First-principles data

## orthorhombic SnO in Pmn21, No. 31, 2D form, 1 layer thick
LDA results
remark: doubtful: it includes the strain energy of another functional's geometry
formation enthalpy: -1.36 eV/atom

## monoclinic Cd2Hg2MgZnTe6 in C2, No. 5
r²SCAN results
average volume per atom: 33.9 Å³/atom